Task: estimate the r²SCAN result for CePdAs (space group P63/mmc).
Answer: atomic volume 22 Å³ per atom